Simulation summary

H-covered InP(001), 2×2 reconstructed, neutral O atom on P's site, one H on each dimer, 1.39 nm² cell
functional: rev-vdW-DF2//r2SCAN+rVV10
remark: r2SCAN+rVV10 missed its lab check
third-layer segregation energy relative to the ninth atomic layer (negative if favorable): -0.54 eV
E_seg from atomic layer 9 to atomic layer 5 (negative if favourable): -0.07 eV
layer-9-to-layer-7 segregation energy, counting atomic layers (negative means favourable): -0.09 eV

clean GaAs(001)-c(4×4)β, strained by +3.0% in its plane, neutral Si atom on Ga's site, 1.35 nm² cell
functional: r2SCAN+rVV10
remark: this method missed its lab check
third-layer segregation energy relative to the ninth atomic layer (negative if favorable): -0.71 eV
E_seg from atomic layer 9 to atomic layer 5 (negative if favourable): -0.20 eV
layer-9-to-layer-7 segregation energy, counting atomic layers (negative means favourable): -0.08 eV